Computed values

With DFT (r2SCAN), we obtain for non-crystalline (Ta$_2$O$_5$)$_{0.258}$(HfO$_2$)$_{0.415}$(GeO$_2$)$_{0.327}$ (remark: a learned potential made the glass) a static dielectric constant of 13.3.
Calculations on amorphous Nb53Ti47 oxide with DFT (r2SCAN) (remark: a learned potential made the glass) yield a static dielectric constant of 24.9.